Crystal, Symmetry, Case, Theory, Remark, Result
Te₂Se, "R3m, no. 160", (0001)-plane biaxial strain: +2.4%, PET-OMAD-S+D3(BJ) (machine-learned potential), -, mean atomic volume 27.6 Å^3/atom
YAgS₂, "C2, no. 5", -, mBJ, -, hole effective mass m_h* harmonically averaged over directions 0.740 mₑ
ZnHgS₂, "Pmn2₁, no. 31", (001)-plane biaxial strain: -1.5%, DFT-HSE06, -, maximum first-shell bond length around zinc 2.470 Å
Zn₃Al, "I4/mmm, no. 139", -, DFT-PBEsol, -, mean atomic volume 14.8 Å^3/atom
HfZr₂TiN₄, "Pmm2, no. 25", -, DFT-r2SCAN, -, ΔE_f -1.84 eV/atom
MgSnO3, Cmcm, -, DFT-r2SCAN, -, theoretical density 5.865 g cm⁻³; average nearest-neighbor distance 2.060 Å; a 2.997 Å; lattice parameter b 9.777 Å; length of lattice vector c 7.382 Å; average of the 6 shortest interatomic distances from the Sn site 2.071 Å
PbGe₂Si₅, "I-42m, no. 121", -, DFT-HSE06, -, computed band gap 0.72 eV
MgInAlSe₂S₂, "C2, no. 5", -, HSE03, -, computed band gap 2.85 eV
SnCd₂Te₃, "Ama2, no. 40", -, DFT-PBEsol, -, wavenumber of the lowest-lying optical phonon at the Brillouin zone centre (negative if imaginary) 24.88 cm⁻¹
Cs₃RbAg₂Bi₂, "Pm, no. 6", -, DFT-PBEsol, without LO-TO splitting, maximum zone-center phonon frequency (no LO-TO splitting) 168 cm⁻¹
Na₂PdO₂, "Cmc2₁, no. 36", -, HLE17, doubtful, CBM effective mass 1.92 mₑ
CsRbSn₂F₆, "Pm, no. 6", lattice parameters set to CsRbGe₂F₆ values, DFT-r2SCAN, -, wavenumber of the lowest-lying optical phonon at the Brillouin zone centre (negative if imaginary) 38.76 cm⁻¹
AlNbO₄ (aluminum niobate), "P2/c, no. 13", "+2% biaxial strain in (100), no Poisson relaxation", DFT-PBEsol, -, elastic strain energy 11.50 meV/atom; direction-averaged in-plane stress σ_ip (positive for tension) 8.867 GPa
CsNdS₂, "P6₃/mmc, no. 194", (0001)-plane biaxial strain: +1.5%, DFT-HSE06, -, mean atomic volume 31.8 Å^3/atom
WCuAl4, P4/mmm, -, DFT-r2SCAN, -, (ρλ)_c 15.68 10⁻¹⁶ Ω m²
Li₂CdBr₄, "P-42m, no. 111", -, DFT-r2SCAN, -, wavenumber of the lowest-lying optical phonon at the Brillouin zone centre (negative if imaginary) 47.79 cm⁻¹; ⟨ε_∞⟩ 2.970; long-wavelength index of refraction (isotropic average) 1.723; double refraction (n_e − n_o) 0.011